Computed values

crystal; system; theory; remark; eigenvalue of A(²⁹Si) closest to zero [MHz]; ²⁹Si A-tensor principal component of second-largest magnitude [MHz]; largest-magnitude principal component of A(²⁹Si) [MHz]
4H-silicon carbide; interstitial F atom paired with S incorporated on the C sublattice (F_i–S_C), 4H polytype, charge 0, spin 1/2, on the hexagonal site of C, about Cs symmetry, nucleus: Si with 4 C at 1.88 to 1.92 Å, 5.79 Å from the atom with the most spin; hybrid DFT (HSE06); "probably depends on the cell's size; rough, as it's sensitive to the k-mesh; the isotropic part lacks core polarization"; -23.0; -23.1; -24.8